Formula  Space group  Case  Theory  Remark  Result
Ca2CoSn8  No. 123  Vac(Sn)× center (site 2 of 3), relative to the pure elements, supercell of 33 atoms  AM05  doubtful: it includes the strain energy of another functional's geometry  formation energy 0.88 eV
P2WO8  No. 164  -  GGA-PBEsol  doubtful: it includes the strain energy of another functional's geometry  formation energy -2.04 eV per atom